First-principles data

LaFe₂Ga [Pmma, orthorhombic] / r2SCAN / mean Bader charge on lanthanum atoms 1.31 e / mean Bader charge on iron atoms -0.25 e / mean Bader charge on gallium atoms -0.81 e
Zr₃B₄ [Immm, orthorhombic] / r2SCAN / elastic stiffness constant C11 467 GPa / elastic stiffness constant C12 82.1 GPa / elastic stiffness constant C13 76.5 GPa / elastic stiffness constant C22 382 GPa / elastic stiffness constant C23 117 GPa / elastic stiffness constant C33 371 GPa
LaIr [P6₃/mmc, hexagonal] / r2SCAN / mean Bader charge on lanthanum atoms 1.41 e / mean Bader charge on iridium atoms -1.41 e
Ag₄BiF₇ [C2/m, monoclinic] / r2SCAN+rVV10 / average Bader volume per Ag atom 19.0 Å3 / average Bader volume per Bi atom 16.1 Å3 / average Bader volume per F atom 12.9 Å3